Simulation summary

WMoRh6 (space group P-6m2) / HSE12 / average DOS within approximately ±0.2 eV of the Fermi level: 0.550 states/eV per atom
Ti₄AgSiN₂ (space group P6̄m2, hexagonal) / HSE / average DOS within approximately ±0.2 eV of the Fermi level: 0.318 states/eV per atom / Hill-averaged shear modulus G_H: 87.84 GPa / VRH Young's modulus: 225.4 GPa / elastic stiffness coefficient c11: 314.2 GPa / elastic stiffness coefficient c12: 106.9 GPa / elastic stiffness coefficient c13: 100.3 GPa